DFT results

1. Mg on the Si sublattice at the (011) twin in C54 TiSi2, 0.88 solute atoms per nm², with a the shortest axis and c the longest: RPBE (remark: not checked against measurements; the solute's site lies off the boundary plane) segregation energy at the most favourable site relative to the corresponding bulk TiSi2 site, negative if bound 0.01 eV